Rh4SbAs3Se4 [R3]; SevenNet-l3i5+D3(BJ) (machine-learned potential); E_form: -0.62 eV per atom
Hf4AuC2S [No. 187]; r2SCAN meta-GGA; E_form: -1.16 eV per atom
HfTa3P2 [No. 107]; r2SCAN+SOC; E_form: -0.73 eV per atom
Ba2CaSeO6 [No. 225]; HSE06 hybrid DFT; E_form: -2.20 eV per atom
YAgSe2 [No. 5]; rSCAN (remark: doubtful: it includes the strain energy of another functional's geometry); E_form: -1.42 eV per atom
CaLi2SiSTe3 [No. 8]; GGA-PBEsol; E_form: -0.92 eV per atom
RaPbSO6 [P312]; DFT-LDA (remark: doubtful: it includes the strain energy of another functional's geometry); E_form: -1.71 eV per atom
Hf2ZrIr6Pt3 [No. 12]; rev-vdW-DF2 (remark: doubtful: it includes the strain energy of another functional's geometry); E_form: -0.89 eV per atom
La4Rh4PbSi3 [No. 107]; GGA-PBEsol; E_form: -0.82 eV per atom
Sc2GaC [No. 160]; r2SCAN meta-GGA; E_form: -0.65 eV per atom
Cu2In [Cmcm]; GGA-PBEsol; E_form: 0.02 eV per atom [experimental value: Cu2In (η, P63/mmc): formation enthalpy -24 kJ/mol]
HgMg3Te4 [No. 38]; GGA-PBEsol; E_form: -0.64 eV per atom